Simulation summary

CH2CHCHCH2 adsorbed on Si-terminated t-MoSi2(112) | rev-vdW-DF2 (remark: this method missed its lab check on binding energies) | harmonic ΔG_ads at 200 °C, 10 Pa: -0.86 eV | harmonic ΔG_ads at 300 °C, 10 Pa: -0.57 eV | harmonic ΔG_ads at 400 °C, 10 Pa: -0.29 eV
clean (0001) facet of Co, bis(cyclopentadienyl)cobalt adsorbed on a full inhibitor layer of aniline (bound by aniline → C6H6N* + ½ H2; 2.0 per nm²), less one molecule per cell,, 1.47 nm² supercell | r²SCAN+rVV10 | closest approach of the molecule's H to any surface Co atom: 2.55 angstrom | height of the precursor Co atom above the topmost heavy atom of the undisturbed layer: 2.3 angstrom | net charge of the adsorbed molecule by Bader charge analysis: 0.25 e
gaseous WCl5(CO) | PBE0-D3(BJ) | dipole moment: 2.03 D | HOMO level: -7.18 eV | calculated frontier orbital energy gap: 2.52 eV | zero-point energy (ZPE): 38.3 kJ/mol | entropy at 298 K and standard pressure: 458 J/(mol K) | harmonic vibrational frequency of the most intense IR band: 2240 cm-1
the reactant complex of the gas-phase protolysis AlH(CH3)2 + HCOOH → Al(HCOO)(CH3)2 + H2, singlet | PBE0-D3(BJ)//ωB97X-D3(BJ) (remark: not checked against measurements) | enthalpy at 298 K with respect to the infinitely separated reactants: -110.1 kJ/mol
HCl/wz-ZnO(10-10), hydroxylated (terminal OH: 3.0 nm⁻², bridging OH: 3.0 nm⁻², H2O: 3.0 nm⁻²), 0.75 intact molecules per nm² | r²SCAN+rVV10 (remark: not checked against measurements; at best metastable, as a reacted form is lower in r2SCAN+rVV10) | E_slab+ads − E_slab − E_ads,free: -0.49 eV
gas-phase dissociative ionization e⁻ + TiEt → Ti⁺ + C2H5 + 2 e⁻ | ωB97M-V//ωB97X-D3(BJ) (remark: not checked against measurements; unsure, as CCSD(T) disagrees) | 0 K thermochemical threshold energy: 8.41 eV
1T-HfS2 [P-3m1], interstitial H | DD-RSH-CAM (remark: this method missed its lab check) | most positive stable charge state: 1 e | lowest value of q among the stable charge states: -1 e
amorphous In-Ga-Zn oxide (In:Ga:Zn = 1:3:6), metal atom (of those within 4 Å) whose 1s level changes most at an O vacancy (charge +2) | r²SCAN ΔSCF (remark: not checked against measurements; a learned potential made the glass; without the cell's charged background, about 0.2 eV higher per unit of positive charge; some sites aren't minima in HSE06; some sites include a lasting rearrangement of the glass) | Zn 2p BE shift vs. the defect-free film's Zn mean (average of 12 Zn sites): 0.50 eV | ΔE_B(Zn 2p) relative to the Zn average in the defect-free film (minimum of 12 Zn sites): -0.58 eV | Zn 2p core-level shift (CLS) from the mean Zn 2p BE of the defect-free film, maximum across the 12 sites that are Zn: 1.15 eV | average Zn 2p binding energy shift of the 9 Zn atoms coordinated by 3 O, with respect to the Zn average in the defect-free film: 0.68 eV | average Zn 2p binding energy shift of the 3 Zn atoms coordinated by 4 O, with respect to the Zn average in the defect-free film: -0.04 eV
monoclinic P21/c Hf0.75Zr0.25O2 with 6.25% cation-site Sr doping and 3.12% of O sites vacant for charge compensation, zero external stress, random alloy modelled by one Hf23Zr7Sr2O62 SQS | r2SCAN | average clamped static dielectric constant: 18.4 | lowest principal clamped static permittivity ε^S: 15.6 | second-largest principal static permittivity at constant strain: 19.6 | highest principal component of the static clamped-strain permittivity: 20.2
Ta [Im-3m], free-standing [111] nanowire (d = 0.98 nm), 12 atoms in one repeat length | RPBE on rescaled r²SCAN geometries (remark: functionals differ widely on its moments) | maximum atomic magnetic moment: 0.16 Bohr magnetons | minimum local magnetic moment (negative if antiparallel to the largest): 0.00 Bohr magnetons | sum of local magnetic moments per 12-atom cell: 0.99 Bohr magnetons
β-Ga2O3 (111) twin boundary | r2SCAN (remark: not checked against measurements) | ideal work of separation: 2.35 J m-2
polar orthorhombic (Pca21) Hf0.5Zr0.5O2 with Y on 6.25% of the cation sites and compensating vacancies on 1.56% of the O sites, (111) film at +1% biaxial strain, one quasi-random Hf15Zr15Y2O63 cell | r²SCAN+rVV10 | average Born effective charge of Y: 3.96 e | average Born effective charge of Hf: 5.21 e | average Born effective charge of Zr: 5.29 e | average Born effective charge of O: -2.63 e